First-principles data

Within DFT-PBEsol, the (0001) facet of yttrium oxide (Y<sub>2</sub>O<sub>3</sub>) (R-3c, No. 167) (thickness t = 15.2 Å) (remark: doubtful: it includes the strain energy of another functional's geometry) is found to have a specific surface energy of 1.47 J m⁻². When Y2O3 (cubic, Ia-3) is measured, the mean surface energy is 1.66 J/m² (surface enthalpy).

CoWP (001) (Pnma, No. 62) (thickness t = 13.5 Å) was studied in PET-OMat-S (machine-learned potential), where its specific surface energy equals 2.32 J m⁻².

The (110) surface of Rh2CdSn (Fm-3m) (9.0 Å film) was studied in PET-OMat-S (machine-learned potential), where its specific surface energy equals 0.93 J m⁻².

Within DFT-PBEsol, B1 lead telluride (001) (thickness t = 12.9 Å) is found to have a specific surface energy of 0.22 J m⁻².

Heusler VCo<sub>2</sub>Sn (110) (thickness t = 8.4 Å) was studied in PET-OMat-S (machine-learned potential), where its specific surface energy equals 1.43 J m⁻².

C38-type manganese aluminum germanide (100) (thickness t = 5.8 Å) was studied in DFT-PBE (remark: doubtful: it includes the strain energy of another functional's geometry), where its specific surface energy equals 1.44 J m⁻².

Within PET-OMat-S (machine-learned potential), the (111) surface of CeAl3 (Pm-3m) (14.9 Å film) is found to have a specific surface energy of 0.96 J m⁻².

Within DFT-PBEsol, the (11-20) surface of AgAl (R-3m) (8.9 Å film) (remark: doubtful: it includes the strain energy of another functional's geometry) is found to have a specific surface energy of 1.12 J m⁻².